Q: What does rev-vdW-DF2//r2SCAN+rVV10 give for the reaction N-H* + MoO2Cl2 → N-MoO2Cl* + HCl (first ligand exchange) on aminated monoclinic HfO2(001), with 3.8 bridging NH2 and 3.8 bridging OH per nm² (1.06 nm² cell) (remark: r2SCAN+rVV10 missed its lab check on barriers; a higher saddle may lie on the way; a lower path may exist)?
A: The surface reaction barrier from the adsorbed reactant, E_act is 1.45 eV, the ΔETS with reactants at infinite separation as reference is -0.06 eV, the barrier for the back reaction out of an intermediate is 0.82 eV and the overall kinetic barrier for reaction and desorption (largest cumulative climb between any state and a later one) is 1.81 eV.

Q: What does r2SCAN+rVV10 give for P21/c monoclinic ZrO2 with cation-site Nb (6.25%) and anion-site N (3.12%) (stress-free, one quasi-random Zr30Nb2O62N2 cell) (remark: not checked against measurements)?
A: The min(apc, bpc, cpc) is 5.121 Å, the intermediate pseudocubic lattice constant is 5.215 Å and the longest pseudocubic lattice parameter is 5.299 Å.

Task: estimate the transition-state theory on HSE06-D3(BJ)//r2SCAN+rVV10 result for the reaction O-H* + MoCl5 → O-MoCl4* + HCl at a full inhibitor layer of acetic acid (bound by AcOH + OH* → C2H3O2* + H2O; 3.4 per nm²) on amorphous SiO2 with 4.1 OH per nm² (1.45 nm² cell, gas at 10 Pa) (remark: not checked against measurements; one patch of a glass that a learned potential made; the slab has a lower form; with estimated vibrations).
Answer: log10[k(400 °C)/s⁻¹] for the adsorbed precursor state reacting -6.2

Task: estimate the HSE06 on r2SCAN geometries result for an O atom (of a hydroxyl; neighbours Zn at 1.95 Å (which has 4 O), Zn at 2.03 Å (4 O), In at 2.18 Å (5 O); H at 0.969 Å; 0.97 Å from the defect) at interstitial H (charge -1; as a hydroxyl; nearest metals Zn at 2.3 Å, Zn at 2.5 Å, In at 2.5 Å, In at 2.8 Å and Ga at 3.0 Å) in amorphous oxide with a metal composition of In:Ga:Zn = 3:1:1 (remark: such values missed their lab check; a learned potential made the glass; metals trap two of the electrons, and in HSE06 such forms are almost never as stable as charge +1; includes a lasting rearrangement of the glass).
Answer: oxygen-17 quadrupolar coupling C_Q -6.21 MHz and ηQ 0.19

Q: What does DD-r2SCAN give for the F_i defect in fluorite calcium fluoride (in its lowest form at each charge) (remark: not checked against measurements)?
A: The relaxation volume ΔV_rel of the -1 charge state, Fermi energy at the valence band edge is 8.1 Å3, the trace of the relaxation volume tensor for q = -1, EF at the CBM is -3.2 Å3, the rate of change of the formation energy with equibiaxial tensile strain in (001), charge -1, Fermi level at the top of the valence band is -69 meV/% and the ∂E_form/∂ε for [110] uniaxial loading with free lateral relaxation, tensile strain positive, charge -1, Fermi energy at the VBM is -19 meV/%.

Task: estimate the r²SCAN result for the (011) twin boundary in C54 TiSi2 (with a the shortest axis and c the longest).
Answer: r_max of interstitial sites (site centre to nearest nucleus) 2.19 Å

Task: estimate the r2SCAN+rVV10 result for tetragonal (P42/nmc) ZrO2 with Yb on 18.8% of the cation sites and compensating vacancies on 4.69% of the O sites (stress-free, one quasi-random Zr26Yb6O61 cell) (remark: nearer to cubic than to tetragonal).
Answer: mean qB(Yb) 2.23 e, mean qB(Zr) 2.69 e and mean qB(O) -1.37 e

Task: estimate the r2SCAN ΔSCF on r2SCAN+rVV10 geometries result for a C atom (in C2H5Ga; bonded to 2 H, C and Ga) of reacted GaEt3 (split into C2H5Ga (on Ni) and 2 × C2H5 (on Si)) on bare NiSi(010), in the setting Pnma, whose b is the shortest axis (coverage 0.89 per nm²) (remark: not checked against measurements; the thin slab distorts; the surface is metastable, as it has a lower form; other products may be lower).
Answer: core-level C 1s binding-energy shift (relative to C bonded to 2 H, C and Ga in gaseous GaEt3, after adding the adsorbate-free surface's work function) -0.73 eV, initial-state part of the C 1s shift (relative to C bonded to 2 H, C and Ga in gaseous GaEt3, after adding the adsorbate-free surface's work function) 1.45 eV and final-state (screening) part of the C 1s shift (relative to C bonded to 2 H, C and Ga in gaseous GaEt3, after adding the adsorbate-free surface's work function) -2.18 eV

Task: estimate the rev-vdW-DF2 result for Pd atom occupying the N lattice site of a freestanding h-BN single layer.
Answer: stable charge state at midgap Fermi level 0.00 e

Task: estimate the LAK on r2SCAN geometries result for an O atom (bonded to 1 In and 3 Zn; 3.44 Å from the defect) at interstitial H (charge +1; as a hydroxyl; nearest metals Zn at 2.2 Å, Zn at 2.4 Å, In at 2.5 Å, Ga at 2.7 Å and Ga at 2.8 Å) in non-crystalline InGaZnO4 (remark: such values missed their lab check; a learned potential made the glass).
Answer: oxygen-17 quadrupolar coupling C_Q 2.31 MHz

Q: What does r2SCAN ΔSCF on r2SCAN+rVV10 geometries give for a C atom (in CHF; bonded to H and F, and to 2 Ru of the surface) of reacted CF (turned into CHF (with H from the slab, on Ru)) on Ru(0001) fully covered with fcc-site H (coverage 0.99 per nm²) (remark: its lab check passed, but had no case like this; other products may be lower)?
A: The binding energy of the C 1s photoemission line (zero at the Fermi level, calibrated using one measured line) is 284.70 eV.

Q: What does DLPNO-CCSD(T)/CBS//B3LYP-D4 plus ωB97M-V/SMD solvation give for Si–Cl bond cleavage in SiCl2(OH)-Cl by HF in aqueous solution (3 further explicit waters, etchant at 1 mol/L, associative path) (remark: this method missed its lab check)?
A: The reactant-complex free energy at 25 °C, referenced to the free reactants is 18.8 kJ/mol, the Gibbs activation energy ΔG‡ of TS1 measured from the separate reactants (2 H transfers with formation of the Si-F bond, 25 °C) is 54.6 kJ/mol, the Gibbs energy of the addition intermediate at 25 °C measured from the isolated reactants is 4.9 kJ/mol, the relative free energy of TS2 at 25 °C (Si-Cl cleavage, separated reactants taken as zero) is 13.9 kJ/mol and the ΔG(separated reactants → product complex) at 25 °C is -23.2 kJ/mol.

Q: What does HSE06 give for O vacancy with added N near the amorphous Al2O3/amorphous In3GaZn2O8 interface (0.6 Å into the amorphous In3GaZn2O8 from interface 2) (remark: one site in one model)?
A: The M_tot (spin) for charge state +1 is 0.00 μ_B, the N–O bond length, the shortest bond of the N atom, in charge state +1 is 1.54 Å and the IAO charge of the N atom, charge state +1 is -0.59 e.

Q: What does r²SCAN give for an O atom (bonded to 4 In; 3.58 Å from the defect) at interstitial H (charge +1; as a hydroxyl; nearest metals In at 2.6 Å, In at 2.7 Å, In at 2.7 Å, Ga at 2.9 Å and In at 3.0 Å) in amorphous oxide with a metal composition of In:Ga:Zn = 10:1:1 (remark: such values missed their lab check; a learned potential made the glass)?
A: The oxygen-17 quadrupolar coupling C_Q is -2.65 MHz and the ηQ is 0.58.

Q: What does PBE0-D3(BJ)/SMD//B3LYP-D4 give for the aqueous cleavage of the Si-O bond of Si(OH)3-OAl(OH)3⁻ (a cluster model of a silicate of Al) by H3PO4 (3 further explicit waters, etchant at 1 mol/L, associative path) (remark: this method missed its lab check; the change with temperature is unreliable; the metal has fewer neighbors than in many solids, so may react far more easily than its film; the metal may hold too few waters; forms with a further bridge, which can be much lower, were left out)?
A: The base-10 logarithm of the per-bond Eyring rate in s⁻¹ at 80 °C and an etchant concentration of 1 mol L⁻¹ is 1.0 and the base-10 logarithm of the per-bond Eyring rate in s⁻¹ at 160 °C and an etchant concentration of 1 mol L⁻¹ is 2.7.

Task: estimate the r²SCAN result for Pd at the coincidence interface of Cu(111) with Ru(0001) (most stable site, one solute atom per 0.72 nm², matched at 13:12 surface cells, rotated by 16.1°, Ru strained by -2.7% and -2.7%) (remark: an idealized interface, with no sites tried inside the Ru).
Answer: distance between the palladium solute and its closest copper neighbor 2.54 Å, net atomic charge of the Pd solute (Bader) -0.41 e and V_Vor(Pd solute) 12.1 Å3